Computed values

Compound & Symmetry & Method & Energy of formation [eV per atom] \\
\hline
BaSr2Ag3P3 & P-62m & r2SCAN meta-GGA & -0.8 \\